Computed values

Formula; Symmetry; Case; expt.; Method; Result
NiPt; Pm-3m; at 1.5 gigapascals; -; PBEsol; "unit-cell parameter a 2.937 angstrom; crystal density 16.64 g/cc; nearest-neighbor distance averaged over all atoms 2.543 angstrom"
TiW; Cmmm; (001) plane strained biaxially by -3%; -; PBEsol; "unit-cell parameter a 3.044 angstrom; lattice parameter b 4.372 angstrom; c 4.568 angstrom; crystal density 12.66 g/cc; nearest-neighbor distance averaged over all atoms 2.664 angstrom; shortest bond length from W to its first coordination sphere 2.664 angstrom"
NbMoO4; C2/m; -1.2% biaxial strain in the (010) plane; -; r2SCAN; "unit-cell parameter a 9.209 angstrom; lattice parameter b 4.010 angstrom; c 7.913 angstrom; crystal density 6.264 g/cc; nearest-neighbor distance averaged over all atoms 1.964 angstrom; shortest bond length from Nb to its first coordination sphere 1.916 angstrom"
WMoSe2Te2; P3m1; -; -; rev-vdW-DF2; "unit-cell parameter a 3.418 angstrom; c 13.54 angstrom; crystal density 8.400 g/cc; nearest-neighbor distance averaged over all atoms 2.613 angstrom"
SnSiO4; P2_1; (010) plane strained biaxially by -0.5%; -; PBEsol; "unit-cell parameter a 5.304 angstrom; lattice parameter b 4.243 angstrom; c 7.769 angstrom; crystal density 4.004 g/cc; nearest-neighbor distance averaged over all atoms 1.744 angstrom; shortest bond length from Sn to its first coordination sphere 1.938 angstrom"
TiVB; Pnma; -; -; PBE; "unit-cell parameter a 5.942 angstrom; lattice parameter b 3.267 angstrom; c 7.273 angstrom"
Li2TaNbO6; R-3; +3% biaxial strain in the (0001) plane; -; PBE; "unit-cell parameter a 5.367 angstrom; c 13.58 angstrom; crystal density 5.646 g/cc; nearest-neighbor distance averaged over all atoms 2.026 angstrom; shortest bond length from Ta to its first coordination sphere 2.008 angstrom; first-shell Ta bond distance (max.) 2.008 angstrom"
Hf2TiN3; P2/m; -; -; PBE; "unit-cell parameter a 5.461 angstrom; lattice parameter b 3.156 angstrom; c 7.710 angstrom; crystal density 11.17 g/cc; nearest-neighbor distance averaged over all atoms 2.207 angstrom; conventional unit cell angle β 90.07 °"
SnMgO2; P4mm; -; -; rev-vdW-DF2; "unit-cell parameter a 3.868 angstrom; c 4.799 angstrom; crystal density 4.047 g/cc; nearest-neighbor distance averaged over all atoms 2.056 angstrom"
Fe4Ti4Si7; I4/mmm; -; -; PBE; "unit-cell parameter a 12.65 angstrom; c 4.876 angstrom"
Ti3MoCN; Imm2; +1.5% [010] uniaxial strain; -; r2SCAN; "unit-cell parameter a 4.147 angstrom; lattice parameter b 4.317 angstrom; c 8.695 angstrom; crystal density 5.666 g/cc; nearest-neighbor distance averaged over all atoms 2.036 angstrom; shortest bond length from N to its first coordination sphere 2.043 angstrom"
WTi2VO8; C2/m; -; -; PBE; "unit-cell parameter a 9.398 angstrom; lattice parameter b 5.933 angstrom; c 4.699 angstrom; crystal density 5.814 g/cc; nearest-neighbor distance averaged over all atoms 1.958 angstrom; conventional unit cell angle β 91.00 °"
Ag3In4; I4/mmm; -; -; r2SCAN; "unit-cell parameter a 3.356 angstrom; c 27.31 angstrom; crystal density 8.452 g/cc; nearest-neighbor distance averaged over all atoms 3.007 angstrom"
CuMn2BiTe4; Cm; +3% biaxial strain in the (010) plane; -; PBE; "unit-cell parameter a 15.55 angstrom; lattice parameter b 4.374 angstrom; c 8.051 angstrom; crystal density 5.482 g/cc; nearest-neighbor distance averaged over all atoms 2.735 angstrom; shortest bond length from Bi to its first coordination sphere 3.028 angstrom"
ScGa2AlN4; P-42m; (001) plane strained biaxially by +0.5%; -; PBEsol; "unit-cell parameter a 4.602 angstrom; c 4.487 angstrom; crystal density 4.673 g/cc; nearest-neighbor distance averaged over all atoms 1.944 angstrom; shortest bond length from N to its first coordination sphere 1.911 angstrom; first-shell N bond distance (max.) 2.057 angstrom"
tantalum pentoxide (Ta2O5); Cmmm; +1.5% [100] uniaxial strain; unstrained Ta2O5 (phase not stated): density 8.2 g/cm³ (given as specific gravity); PBE; "unit-cell parameter a 3.929 angstrom; lattice parameter b 13.05 angstrom; c 3.889 angstrom; crystal density 7.363 g/cc; nearest-neighbor distance averaged over all atoms 1.955 angstrom; shortest bond length from O to its first coordination sphere 1.915 angstrom"
molybdenum diselenide (MoSe2); Pa-3; at 1.5 gigapascals; MoSe2 (2H, P63/mmc) at ambient pressure: density 6.98 g/cm³; rev-vdW-DF2; "unit-cell parameter a 6.225 angstrom; crystal density 6.990 g/cc; nearest-neighbor distance averaged over all atoms 2.570 angstrom; mean distance between the selenium site and the 3 closest atoms 2.570 angstrom"
Mo4N3; I4/mmm; -; -; LDA; "unit-cell parameter a 4.205 angstrom; c 8.361 angstrom; crystal density 9.567 g/cc; nearest-neighbor distance averaged over all atoms 2.096 angstrom"
Sn2HfGeSi2N8; Cm; -0.8% [001] uniaxial strain; -; PBEsol; "unit-cell parameter a 10.30 angstrom; lattice parameter b 6.079 angstrom; c 5.956 angstrom; crystal density 7.084 g/cc; nearest-neighbor distance averaged over all atoms 1.901 angstrom; shortest bond length from Hf to its first coordination sphere 2.080 angstrom"
HfTi6N7; I4/mmm; (001) plane strained biaxially by +1%; -; r2SCAN; "unit-cell parameter a 3.065 angstrom; c 29.90 angstrom; crystal density 6.665 g/cc; nearest-neighbor distance averaged over all atoms 2.100 angstrom; shortest bond length from Hf to its first coordination sphere 2.167 angstrom; first-shell Hf bond distance (max.) 2.201 angstrom"
lithium thiogallate (LiGaS2); P3m1; -; LiGaS2 (Pna21): density 2.94 g/cm³ (calculated X-ray density); PBEsol; "unit-cell parameter a 3.768 angstrom; c 6.395 angstrom; crystal density 2.973 g/cc"
InPtZn; Imma; -2.4% [001] uniaxial strain; -; PBEsol; "unit-cell parameter a 5.277 angstrom; lattice parameter b 5.483 angstrom; c 6.976 angstrom; crystal density 12.35 g/cc; nearest-neighbor distance averaged over all atoms 2.691 angstrom; shortest bond length from Pt to its first coordination sphere 2.581 angstrom"
MgCd; P3m1; (0001) plane strained biaxially by +3%; -; PBE; "unit-cell parameter a 3.321 angstrom; c 14.46 angstrom; crystal density 4.929 g/cc; nearest-neighbor distance averaged over all atoms 3.056 angstrom; shortest bond length from Mg to its first coordination sphere 3.052 angstrom; first-shell Mg bond distance (max.) 3.321 angstrom"
Li2Sn2O5; Ccc2; +0.5% [010] uniaxial strain; -; PBEsol; "unit-cell parameter a 6.229 angstrom; lattice parameter b 16.71 angstrom; c 5.223 angstrom; crystal density 4.047 g/cc; nearest-neighbor distance averaged over all atoms 1.937 angstrom; shortest bond length from Sn to its first coordination sphere 1.910 angstrom"